Simulation summary

We ran r2SCAN+rVV10 on polar orthorhombic (Pca21) ZrO2 with La on 6.25% of the cation sites and compensating vacancies on 1.56% of the O sites ((001)-oriented film, ε = -2% (biaxial), one Zr30La2O63 special quasirandom structure, monodomain, x1 along the long cell axis, x3 along P referenced to fluorite) and found that its clamped-ion elastic constant C33 is 423 GPa.

We ran HSE on a Si dangling bond (Si_2Ge≡Si•) near the interface between nitrided SiO2 and Si0.75Ge0.25(110) strained to the Si lattice (0.9 Å into the Si0.75Ge0.25 from interface 2, total charge 0, reaction: Si• + H2 → Si-H + H) (remark: one path at one site in one model; the released atom ends up bonded, not free; this method missed its lab check) and found that its forward barrier is 0.99 eV, its reverse barrier is 0.69 eV and its reaction energy (final less initial state) is 0.30 eV.

We ran RPBE//rev-vdW-DF2 on cyclo[C(CH2CH3)(O)CCCCH] adsorbed on Ru(10-15) (remark: the same calculation in rev-vdW-DF2 missed its lab check) and found that its formation energy (against CH4(g), H2O(g) and H2(g)) is 9.48 eV.

We ran r2SCAN+rVV10 on a substrate-free HfO2 film 6 cation layers thick, cut parallel to the (-111) plane of the monoclinic P21/c crystal (bare, doped with 1 La for Hf and 1 interstitial H per 44 Å² cell, dopants in the second cation layer) (remark: not checked against measurements) and found that its solution energy (taking up hexagonal La2O3 and H2O and giving off monoclinic HfO2) is 0.894 eV per La and its change on doping in the vacuum-level step (face near the dopants minus far face) is 0.66 eV.

We ran RPBE//r2SCAN+rVV10 on the etch step (*N)2SiF2 + HF(g) + HF(g) → (*N)SiF3 + *NH + HF(g) (HF breaking the Si-N back bond, with a second HF as the proton's relay; once the site has reacted with 1 HF) on non-crystalline Si3N4 with areal densities of 4.3 fluorine atoms/nm² and 4.3 NH groups/nm² (1.16 nm² slab cell, reaction at the Si with starting bonds of 1.58 and 1.58 Å to F and 1.72 and 1.74 Å to N, of which the 1.72 Å one is cleaved) (remark: r2SCAN+rVV10 missed its lab check on barriers; its edge-sharing tetrahedra may be unusually reactive; one patch of a glass that a learned potential made; one site of one small amorphous model; the saddle covers only part of the step; the surface is metastable, as it has a lower form) and found that its activation barrier (from the adsorbed state) is 0.86 eV, its transition-state energy (relative to the separated reactants) is 0.49 eV and its reverse barrier (from the adsorbed products) is 1.56 eV.

We ran r2SCAN on r2SCAN+rVV10 geometries on a Hf atom (in C16H41HfN4; bonded to 4 N, and to O of the surface) of reacted Hf(NEt2)4 (turned into C16H41HfN4 (with H from the slab, on O)) on amorphous SiO2 with 4.1 OH per nm² (coverage 0.34 per nm²) (remark: one small patch, and a learned potential made the glass; the surface is metastable, as it has a lower form; other products may be lower) and found that its Bader charge of Hf (ground state) is 2.40 e, its Bader charge of Hf (with the core hole, counting its charge) is 2.40 e and its adsorbate's gain of Bader electrons with the core hole (which overstates the charge transfer) is 0.11.

When a C atom (in C4H10AlO; bonded to 3 H and C; C-C 1.52 Å) of reacted AlMe2(OiPr) (split into C4H10AlO (on Ir and O) and CH3 (on O)) on p(2×2)-O/Ir(111) (0.25 ML, fcc hollow) (surface coverage 0.98 nm⁻²) is calculated with r2SCAN ΔSCF on r2SCAN+rVV10 geometries (remark: its lab check passed, but had no case like this; other products may be lower), the core-level C 1s binding energy (from the Fermi level, calibrated to one measured line) is 284.16 eV.

When the reaction O-H* + Ru(EtCp)2 → O-Ru(EtCp)* + EtCpH (Ru(EtCp)2 = bis(ethylcyclopentadienyl)ruthenium) at a full inhibitor layer of acetic acid (bound by AcOH + OH* → C2H3O2* + H2O; 5.7 per nm²), less one molecule per cell, on wurtzite-structure (B4) CoO(0001) with 5.7 bridging OH per nm², standing in for the native oxide of cobalt (supercell area 1.40 nm², p_gas = 10 Pa) is calculated with transition-state theory on optB88-vdW//r2SCAN+rVV10 (remark: not checked against measurements; from a constrained structure, not a true saddle; this method nearly closes the oxide's gap; with estimated vibrations), the log10 of the rate constant of the reaction from the adsorbed state in s⁻¹ (250 °C) is -17.8.

We ran CCSD(T)//ωB97X-D3(BJ) on the gas-phase ion-pair formation e⁻ + nBuOH → CH2CH2OH⁺ (rearranged) + C2H5⁻ + e⁻ (parent molecule: 1-butanol) (remark: not checked against measurements) and found that its thermochemical threshold energy at 0 K is 10.39 eV.

When the elementary step SiClOH* + * → OH* + SiCl* on tetragonal MoSi2(112) with Si termination is calculated with rev-vdW-DF2 (remark: the surface itself rearranges), the O-Si distance in the transition state (breaking bond) is 2.47 Å, the magnitude of the transition state's imaginary frequency (rigid slab) is 48 cm-1, the net Bader charge on the adsorbate in the transition state is -0.85 e and the zero-point correction to the forward barrier is -0.02 eV.

When HfCl4 adsorbed on clean TiSi2(001) with the C54 structure (1.57 nm² supercell) is calculated with r2SCAN+rVV10 (remark: not checked against measurements; the slab has a lower form), the molecular adsorption energy (negative if bound) is -3.52 eV.

When an O atom (bonded to 3 In and 1 Ga; 2.69 Å from the defect) at an O vacancy (charge 0; the missing O was bonded to 4 In; nearest metals In at 1.9 Å, In at 2.1 Å, In at 2.2 Å, In at 2.6 Å and In at 3.6 Å) in amorphous ternary oxide containing indium and gallium in a mole ratio of 2 to 1 is calculated with r²SCAN (remark: such values missed their lab check; a learned potential made the glass; it may ionize in a larger cell), the quadrupole coupling C_Q of ¹⁷O is 2.99 MHz and the field-gradient asymmetry η is 0.22.

We ran ωB97M-V//r2SCAN+rVV10 on the etch step *HfF5 + HCl(g) → *HfF5-Cl + H (on 1 F) (HCl splitting its H-Cl bond) on fluorinated m-HfO2(-111), F areal density 18.3 × 10¹⁴ cm⁻² (1.31 nm² surface cell) (remark: not checked against measurements; other bonds change too; the product isn't quite the equation's; the surface is metastable, as it has a lower form) and found that its reaction energy (from the separated reactants to the product) is -0.08 eV.

When gaseous GaMe(OSiH3) (name: methyl(siloxo)gallium) is calculated with ωB97M-V//ωB97X-D3(BJ), the change in the cation's energy on relaxing from the neutral's geometry is -1.29 eV and the change in the anion's energy on relaxing from the neutral's geometry is -0.43 eV.

When the bcc Mo(110) / Zr-terminated CuAl2-type Zr2Si(110) junction (listed bottom to top, 10:3 surface-cell match, strain ≤ 1.5%, close-packed rows parallel) is calculated with r2SCAN + Landauer transport (remark: this method missed its lab check on sharp joins of pure metals; an idealized interface), the specific resistance is 4.12 fΩ m², the mean electron reflection probability (incident from the lower Mo) is 85.8 %, the mean electron reflection probability (incident from the upper Zr2Si) is 45.7 % and the Landauer conductance per area is 0.1597 ×10¹⁵ S/m².

We ran ωB97M-V//ωB97X-D3(BJ) on the dissociation of gaseous AsH2(NCO) into AsH2 and NCO (remark: not checked against measurements) and found that its bond dissociation energy at 0 K is 3.14 eV.

When an isolated pair of neutral Zn and I atoms (lowest electronic state found, relative to the separate atoms) is calculated with scalar-relativistic LDA (remark: not checked against measurements), the interaction energy (1.3 Å apart) is 42.83 eV, the interaction energy (1.4 Å apart) is 27.52 eV, the interaction energy (1.5 Å apart) is 17.41 eV, the interaction energy (1.6 Å apart) is 10.66 eV, the interaction energy (1.8 Å apart) is 3.129 eV and the interaction energy (2 Å apart) is -0.141 eV.

When the abstraction reaction SiH2(CH3)2 + Br → SiH(CH3)2 + HBr in the gas phase is calculated with ωB97M-V//ωB97X-D3(BJ), the reaction enthalpy at 298 K is 37.3 kJ/mol, the Gibbs energy of reaction at 100 °C and 1 bar is 24.6 kJ/mol, the Gibbs energy of reaction at 200 °C and 1 bar is 21.1 kJ/mol, the Gibbs energy of reaction at 300 °C and 1 bar is 17.7 kJ/mol and the Gibbs energy of reaction at 400 °C and 1 bar is 14.4 kJ/mol.

We ran r2SCAN+rVV10//rev-vdW-DF2 on the surface reaction RhF6_ads → RhF5_ads + F_ads on single-crystal Rh(111) (remark: the same calculation in rev-vdW-DF2 missed its lab check; the energy of spin polarization is rev-vdW-DF2's; the slab's lower magnetic state isn't used) and found that its activation barrier from the adsorbed reactant is 0.07 eV.

We ran LAK on r2SCAN geometries on an O atom (bonded to 2 Ga and 1 Zn; 3.98 Å from the defect) at interstitial H (charge -1; as H on metal; nearest metals Zn at 1.7 Å, In at 1.9 Å, Zn at 2.5 Å, In at 2.9 Å and Zn at 3.2 Å) in non-crystalline In–Ga–Zn oxide with [In]:[Ga]:[Zn] = 1:1:4 (remark: such values missed their lab check; a learned potential made the glass; usually not the lowest form at this charge) and found that its quadrupole coupling C_Q of ¹⁷O is 5.26 MHz.

When water attack facilitated by H2SO4(aq) on the SiN_x model cluster Si(NHSiH3)2F-NHSiH3 with rupture of the Si–N bond (3 extra explicit H2O, [preassociated etchant] = 1 M, associative mechanism) is calculated with PBE0-D3(BJ)/SMD//B3LYP-D4 (remark: this method missed its lab check; the change with temperature is unreliable; ωB97M-V's Si-N barriers are far below those from measured etch rates), the log10 of the Eyring rate per bond in s⁻¹ (80 °C, 1 mol/L of preassociated etchant) is 3.4 and the log10 of the Eyring rate per bond in s⁻¹ (160 °C, 1 mol/L of preassociated etchant) is 4.8.

We ran r2SCAN on HSE06 geometries on Fe on the Al site in alpha-Al2O3 (charge -2, spin 3/2, about C3 symmetry, nucleus: Al with 6 O at 1.77 to 2.03 Å, 3.1 Å from the atom with the most spin, mean of 3 alike) (remark: the isotropic part lacks core polarization) and found that its isotropic ²⁷Al hyperfine coupling a is 0.80 MHz and its axial ²⁷Al hyperfine coupling b (A∥ = a + 2b) is 0.67 MHz.

When an ordered monolayer of the thiol C2H6S (R-SH → RS* + ½ H2, R = ethyl) on bare (100) surface of TiN (1-molecule cell, 3.74 molecules/nm²) is calculated with rev-vdW-DF2 (remark: this kind of calculation missed its lab check), the monolayer thickness (from the uncoated surface's top atom to the molecules', not counting H) is 3.7 Å.

We ran r²SCAN on N-doped 4H-SiC (P6₃mc, 1.3×10²¹ cm⁻³, 2.78% of Si sites substituted) (periodic array of neutral dopants, site beside 4 C (quasi-cubic), at the undoped r2SCAN lattice, site symmetry m) (remark: not checked against measurements; another form is close in energy, and other methods may prefer it) and found that its mean linear lattice strain if the cell were freed is -0.241 %, its lattice strain along c if the cell were freed is -0.450 %, its lattice strain perpendicular to c if the cell were freed is -0.136 %, its linear lattice strain per dopant density is -1.79 Å³ and its calculated change in the band gap from the dopants' lattice strain alone is 0.016 eV.

We ran r2SCAN+rVV10 on wurtzite ZnO alloyed with Be at 16.7% of the cation sites (zero external stress, random alloy modelled by one Zn40Be8O48 SQS, no domain walls) and found that its clamped-ion piezoelectric constant e33 is -0.66 C/m², its internal-strain part of the piezoelectric constant e33 is 1.88 C/m² and its clamped-ion elastic constant C33 is 340 GPa.

When the gas-phase ion-pair formation e⁻ + P(iPr)Cl2 → P(iPr)Cl⁺ + Cl⁻ + e⁻ is calculated with r2SCAN-D4//ωB97X-D3(BJ) (remark: not checked against measurements), the thermochemical threshold energy at 0 K is 7.77 eV.

We ran r2SCAN+rVV10//PBE0-D3(BJ) on the gas-phase reaction ZrCl4 → ZrCl3 + Cl (remark: not checked against measurements) and found that its reaction enthalpy at 298 K is 482.3 kJ/mol.

We ran transition-state theory on optB88-vdW//r2SCAN+rVV10 on the reaction Ta(NMe2)5 → C10H29N5Ta* + H* (by C-H scission; Ta(NMe2)5 = pentakis(dimethylamido)tantalum) on bare Cu(111) (0.88 nm² cell, gas at 10 Pa) (remark: r2SCAN+rVV10 missed its lab check on sticking probabilities; crowded by its periodic images) and found that its Arrhenius activation energy of the reaction from the adsorbed state (250 °C) is 0.67 eV, its log10 of the rate constant of the reaction from the adsorbed state in s⁻¹ (250 °C) is 6.3, its log10 of the reverse rate constant in s⁻¹ (250 °C) is 11.8 and its log10 of the reaction probability per collision (250 °C) is -0.1.

We ran r2SCAN+rVV10//rev-vdW-DF2 on RuO2 on the Ru/Si-terminated CsCl-type RuSi(110) surface (remark: the same calculation in rev-vdW-DF2 missed its lab check on binding energies; the surface itself rearranges) and found that its harmonic free energy of adsorption at 10 Pa (200 °C) is -3.82 eV, its harmonic free energy of adsorption at 10 Pa (300 °C) is -3.53 eV and its harmonic free energy of adsorption at 10 Pa (400 °C) is -3.25 eV.

We ran PBEsol on rescaled r2SCAN geometries on a free-standing 0.57 nm diameter [110] nanowire of RuAl (space group Pm-3m) (8 atoms per repeat, as Al4Ru4) (remark: not checked against measurements) and found that its excess energy over the bulk crystal (0 K) is 1.698 eV/atom and its excess energy per nominal surface area (0 K) is 2.91 J/m².

When MoCl5 adsorbed on a full inhibitor layer of benzenethiol (bound by PhSH → C6H5* + S* + ½ H2; 2.0 per nm²), less one molecule per cell, on clean Mo(110) surface (supercell area 1.54 nm², p_gas = 10 Pa) is calculated with transition-state theory on optB88-vdW//r2SCAN+rVV10 (remark: not checked against measurements; with estimated vibrations), the log10 of the equilibrium fractional coverage by the intact molecule, ignoring reactions (400 °C) is 0.0.

We ran HSE on Cl_O in amorphous In-Ga-Zn-O (In:Ga:Zn = 3:1:1) (EF at the conduction band edge, referenced to half the total energies of Cl2 and O2) (remark: a learned potential made the glass; not checked against measurements; the sites that gave a value needn't be typical; some sites trap no further electrons; some of its traps are shallow in r2SCAN, and may ionise in a larger cell) and found that its standard deviation over sites of the formation energy (charge -1) is 0.84 eV.